First-principles data

- Ga3NP2 (P3m1): HSE06+D3(BJ) calculated ε(lowest unoccupied) − ε(highest occupied) 0.137 eV
- InGa2As3 (No. 156): GGA-PBEsol calculated ε(lowest unoccupied) − ε(highest occupied) 0.000 eV